First-principles data

| compound | space group | functional | volume [Å³/atom] |
|---|---|---|---|
| CdGeAsP | I212121 | hybrid DFT (HSE06) | 23.9 |
| W3Nb | Pm-3n | DFT (r2SCAN) | 16.7 |